Simulation summary

Ta2NbSi6 (space group C222), (001) surface, 6.6 Å film by DFT-PBE -> average nearest-neighbor distance ⟨d_NN⟩ 2.614 Å, vertical distance between the film's topmost and bottommost nuclei 4.552 Å, shortest nearest-neighbor distance 2.562 Å